BaAs [P-62m]; M05-2X; calculated bandgap 3.0 eV
Hf2ZrS6 [P-31m]; r²SCAN+D3(BJ); ω_max(Γ) of the simulation cell 334.4 cm-1; enthalpy of mixing ΔH_mix from the P-3m1 end members HfS₂ and ZrS₂ 0.687 meV per atom